Calculated properties

Q: What does ωB97M-V/SMD//B3LYP-D4 with 12 explicit outer waters give for the aqueous equilibrium [Ru(C2H8N2)(H2O)4]²⁺ + C2H8N2 ⇌ [Ru(C2H8N2)2(H2O)2]²⁺ + 2 H2O (ligand, in any protonation state: ethylenediamine) (remark: this method missed its lab check; the method's mean absolute error on like measurements is 2.5 log units; a structure keeps a stray imaginary mode)?
A: The log10 of the binding constant at 25 °C is 17.6 and the standard Gibbs energy of reaction at 25 °C is -100.4 kJ/mol.